- InGaZnO4 in P2/m, Se on O's site, Ga and Zn ordered in rows, charge +2, on the O site with 2 Ga at 1.90 Å and 2 Zn at 1.99 to 2.34 Å, atom: Zn with 3 O at 1.84 to 2.01 Å and 1 Se at 2.32 Å, 2.3 Å from the defect: r2SCAN ΔSCF (remark: such values missed their lab check, which had only other elements) core-level Zn 2p binding-energy shift (relative to the perfect crystal) 1.22 eV, initial-state part of the Zn 2p shift (relative to the perfect crystal) 1.87 eV, final-state (screening) part of the Zn 2p shift (relative to the perfect crystal) -0.65 eV